DFT results

With r2SCAN meta-GGA, we obtain for HfMoMn (Imma) a theoretical density of 11.06 g/cm^3, a cohesion energy of 5.21 eV per atom and a density of states at the Fermi energy of 0.608 per eV per atom.